Simulation summary

compound; functional; remark; thermochemical threshold energy at 0 K [eV]
gas-phase dissociative electron attachment e⁻ + IrCp(PF3) → Ir(PF3)⁻ + Cp; r²SCAN-D4//ωB97X-D3(BJ); "not checked against measurements; a ground state's spin is unsure"; 2.05
polar dissociation of an isolated W(C₆H₆)(CO)₃ molecule to W(C₆H₆)(CO)₂⁻ and CO⁺ by electron impact; PBE0-D3(BJ)//ωB97X-D3(BJ); not checked against measurements; 15.29